First-principles data

According to rev-vdW-DF2, the reaction HCOOH* → CHOH* + O* on Rh(211) precovered with 1.7 (EtCp) per nm² (1.78 nm² cell) has a length of the breaking O-C bond in the transition state of 2.04 Å, a modulus of the imaginary harmonic frequency of the transition structure on a rigid slab of 333 cm^-1, a net charge on the adsorbate at the saddle point (Bader partitioning) of -0.61 e and a ZPE difference between transition state and initial state of -0.04 eV.